Computed values

LAK on r2SCAN geometries run on scandium-doped GaSb (F-43m) with a dopant concentration of 5.5×10²⁰ atoms/cm³ (3.12% of the gallium replaced), periodic array of neutral dopants, at the undoped r2SCAN+rVV10 lattice, no spin-orbit coupling (remark: not checked against measurements) finished: free-carrier-to-dopant ratio n_free/N_dop (carriers in host bands) = 0.00